First-principles data

intermetallic Zn3GaAl12 [P4/mmm], neutral vacant Al site (Vac_Al) (site 3 of 5), cell size N_atoms = 32
functional: EV93
density of states within about 0.4 eV of the Fermi energy: 0.384 states/eV per atom